First-principles data

- ordered AlAs0.25Sb0.75 (No. 115), on the lattice of Ga4AsSb3: PBE electron effective mass m* 0.12 mₑ
- PtPd2Cd (No. 12), +2.25% biaxial strain in the (100) plane: PBEsol longest Pt bond length in the first coordination shell 2.897 Å, εzz (z normal to the (100) plane) -1.877 %
- ZrWMo (Imma), +1% biaxial strain in the (001) plane: PBEsol DOS near EF (about ±0.2 eV) 0.506 states/eV per atom, strain energy 3.001 meV atom⁻¹, average in-plane stress (tensile positive) 2.771 GPa
- W2VS3Se3, nanosheet: PBE DOS near EF (about ±0.2 eV) 0.325 states/eV per atom, electron spin polarization in an energy window around EF -0.34 %, largest local magnetic moment (spin contribution) 0.531 Bohr magnetons
- ordered Si0.5Sn0.5 (No. 8): HSE06 calculated energy band gap 0.5 eV
- Nb2CSi (No. 59), at 4 GPa: r2SCAN DOS near EF (about ±0.2 eV) 0.501 states/eV per atom
- 4H-SiC, started as P63mc: PBE incompressibility 213 GPa; vs measured: bulk modulus = 220 GPa (4H, 300 K, adiabatic, from measured elastic constants)
- HfZrTiSiO8 (P2), -1% biaxial strain in the (100) plane: PBEsol volume per atom 12 Å³/atom
- TiSiC2 (No. 156): RPBE (remark: doubtful: it includes the strain energy of another functional's geometry) E_f -0.1 eV atom⁻¹
- PbCd5S2Se4 (No. 8), -0.75% uniaxial strain along [010]: PBEsol (remark: doubtful) hole effective mass (harmonic mean over directions) 1.137 mₑ
- MgZn2O3 (P3m1), at 8 GPa: PBE hole effective mass (harmonic mean over directions) 0.662 mₑ
- MnTe, nanosheet: LDA net spin moment 0.7 μ_B/atom
- Pt6GaPb (No. 123), +1.5% biaxial strain in the (100) plane, other dimensions held: PBE DOS near EF (about ±0.2 eV) 0.554 states/eV per atom, strain energy 8.657 meV atom⁻¹, average in-plane stress (tensile positive) 5.376 GPa
- LaCrGe2 (No. 63), +1.12% shear strain between [100] and [001]: PBEsol mean nearest-neighbour (NN) spacing 2.662 Å, shortest Cr–neighbor distance in the first coordination shell 2.448 Å, longest Cr bond length in the first coordination shell 2.480 Å
- TiSnS4, nanosheet: r2SCAN E_vac − E_VBM 6.7 eV
- Mg2AsI (No. 160): optB88-vdW electron effective mass m* 0.16 mₑ
- NdBC (No. 107): PET-OMat-S (machine-learned potential) (remark: without LO-TO splitting) highest-frequency Γ mode without LO–TO splitting 1433 1/cm
- Ge3Si3N8 (P-6), -0.5% uniaxial strain along [0001]: PET-OMat-S (machine-learned potential) strain energy 0.375 meV atom⁻¹, applied uniaxial stress (σ > 0 for tension) -2.076 GPa
- InGa2Al3N6 (No. 8), at 16 GPa: PW91 (remark: doubtful) hole effective mass (harmonic mean over directions) 0.800 mₑ
- GeTi3O8 (No. 65): r²SCAN0 calculated energy band gap 4.2 eV
- MoVS2Te2 (P3m1), -0.75% uniaxial strain along [1-100]: PBE+D3(BJ) a 3.312 Å, c-axis length 12.77 Å, ρ 6.354 g/cm³, mean nearest-neighbour (NN) spacing 2.479 Å, shortest S–neighbor distance in the first coordination shell 2.326 Å, longest S bond length in the first coordination shell 2.418 Å
- ordered Ga0.6Al0.4P (No. 160): r2SCAN volume per atom 20 Å³/atom
- TiMoN2 (No. 164), +0.5% biaxial strain in the (0001) plane: PBEsol (remark: doubtful) DOS near EF (about ±0.2 eV) 0.274 states/eV per atom
- TaVMoO8 (No. 8), -0.75% biaxial strain in the (010) plane: PBEsol longest Ta bond length in the first coordination shell 2.073 Å, εzz (z normal to the (010) plane) 0.411 %